Calculated properties

formula  case  functional  remark  induced polarization along the film normal at E = 1 MV/cm (softer bias polarity) [μC cm⁻²]  energy-storage density W at 1 MV/cm normal to the film in the softer sense [J/cm³]
perovskite compound PbTiO3  (110) film at -2% biaxial strain, space group Pm, pseudocubic axes a ≤ b, single domain at 0 K and fixed strain  r2SCAN+rVV10 with PBEsol's Born charges and ε∞  this method missed its lab check; the cell is polar, so this may be a frozen ferroelectric's response; r2SCAN+rVV10 missed a lab check of how strain shifts anatase's soft mode  6.85  3.61